formula & case & theory & remark & result \\
\hline
SiH3N(CH3)2 adsorbed on Ru/Si-terminated CsCl-type RuSi(110) precovered with 3.1 PF3 per nm² & surface cell area 0.97 nm² & rev-vdW-DF2 & this method missed its lab check on clean surfaces & adsorption energy (negative if bound) -1.55 eV \\
SiH$_{4}$ adsorbed on the Si-terminated (110) face of Mo$_{3}$Si after preadsorption of 3.0 CO species per nm² & surface cell area 1.35 nm² & r2SCAN+rVV10//rev-vdW-DF2 & the same calculation in rev-vdW-DF2 missed its lab check on clean surfaces & adsorption energy (negative if bound) -1.51 eV; change in adsorption energy from the clean surface (positive if weaker) 0.01 eV \\
Cl adsorbed at the Ni termination of δ-Ni$_{2}$Si(100) (b < a < c axis convention) in the presence of 7.6 pre-adsorbed CH$_{3}$ per nm² & surface cell area 1.05 nm² & optB88-vdW//rev-vdW-DF2 & the same calculation in rev-vdW-DF2 missed its lab check on clean surfaces; the layer rearranges into a higher form than its reference, and a lower one may exist; the search may have missed a lower arrangement of the layer & adsorption energy (negative if bound) -2.58 eV; change in adsorption energy from the clean surface (positive if weaker) 0.93 eV \\
H$_{2}$O adsorbed on the (10$\bar{1}$5) surface of Ru precovered with 1.2 chd per nm² & 1.69 nm² cell, chd: 1,3-cyclohexadiene & RPBE//rev-vdW-DF2 & the same calculation in rev-vdW-DF2 missed its lab check on clean surfaces & adsorption energy (negative if bound) -0.18 eV \\
(CH₃)₂NNH₂(ads) on Ir(111) (1.9 CH3C5H4/nm² preadsorbed) & lateral cell area: 1.61 nm² & r2SCAN+rVV10//rev-vdW-DF2 & the same calculation in rev-vdW-DF2 missed its lab check on clean surfaces & adsorption energy (negative if bound) -1.57 eV \\
Al(CH3)3 adsorbed on Al/Sc-terminated Al3Sc(111) precovered with 3.0 (Cp) per nm² & 2.03 nm² cell & r2SCAN+rVV10//rev-vdW-DF2 & the same calculation in rev-vdW-DF2 missed its lab check on clean surfaces; the surface itself rearranges; may include a further rebuilding of the surface & adsorption energy (negative if bound) -0.61 eV \\
AlI$_{3}$ adsorbate on the NiAl(110) slab with mixed Al–Ni termination and a pre-existing adlayer of 3.2 CH$_{2}$CHCH$_{2}$ units per nm² & surface cell area 0.94 nm² & optB88-vdW//rev-vdW-DF2 & the same calculation in rev-vdW-DF2 missed its lab check on clean surfaces; the layer rearranges into a higher form than its reference, and a lower one may exist & adsorption energy (negative if bound) -1.72 eV \\
GeH4 adsorbed on fluorinated anatase TiO2(101), with 5.2 terminal F and 5.2 bridging F per nm² & coverage 0.86 per nm², intact & RPBE-D3//r2SCAN+rVV10 & not checked against measurements & adsorption energy (negative if bound) -0.21 eV \\